Computed values

Ag₈As (#139) by r²SCAN => density 9.91 g/cm³, energy above competing phases 47 meV/atom, cohesive energy 2.82 eV/atom, states at Fermi level 0.28 per eV per atom
perovskite LaLuO₃ by DD-r²SCANH with spin-orbit coupling => computed band gap 7.2 eV [experiment: optical gap = 5.6 eV (perovskite)]
Mg₂ZrRh₂ (#139) by r²SCAN => density 6.64 g/cm³, energy above competing phases 5 meV/atom, cohesive energy 4.67 eV/atom, states at Fermi level 0.37 per eV per atom
K₁₅Sc₇Ir₈O₃₀ (#12) by HSE => volume 13 Å³ per atom
AuVO₄ (#15) by r²SCAN => bulk modulus 77 GPa
Hg3Zn3Se4S2 (I-42d) by G0W0 with spin-orbit coupling => computed band gap 1.2 eV
Al₃W₄N₈ (#194), (10-12) slab by r²SCAN => surface energy 2.1 J/m²
Na2TiN2 (Ibam) by r²SCAN => formation energy -0.9 eV per atom
CaY2AlO5Cl (P4/nmm) by r²SCAN+rVV10 => net magnetic moment 0.0 μB per atom
ordered BeSe₀.₅S₀.₅ (#186) by HSEsol => computed band gap 3.8 eV
CaAlSbTe (P63mc) by r²SCAN+rVV10 => formation energy -0.9 eV per atom
KNa₄Pt₇Cu₃ (#12) by r²SCAN => volume 17 Å³ per atom